Mn₃CoP₃ (Pm) | r2SCAN+rVV10 | largest atomic magnetic moment 3.05 Bohr magnetons | saturation magnetisation μ_0M_s 0.48 T | spin polarization ratio at the Fermi energy (absolute value) 17 % | energetic preference for ferromagnetism over the lowest-lying alternative ordering -80 meV per magnetic atom
Nb2SeS2 (P21/m) | r2SCAN+rVV10 (remark: the magnetic order is undecided) | largest atomic magnetic moment 0.09 Bohr magnetons | saturation magnetisation μ_0M_s 0.02 T | spin polarization ratio at the Fermi energy (absolute value) 14 % | energetic preference for ferromagnetism over the lowest-lying alternative ordering 3 meV per magnetic atom
Cu₄FeTiO₆ (Cm) | r2SCAN+U | largest atomic magnetic moment 3.92 Bohr magnetons | saturation magnetisation μ_0M_s 0.00 T | energetic preference for ferromagnetism over the lowest-lying alternative ordering -13 meV per magnetic atom
YFeC₂ (Amm2) | r2SCAN meta-GGA | largest atomic magnetic moment 1.80 Bohr magnetons | saturation magnetisation μ_0M_s 0.00 T | spin polarization ratio at the Fermi energy (absolute value) 0.00 % | energetic preference for ferromagnetism over the lowest-lying alternative ordering -32.9 meV per magnetic atom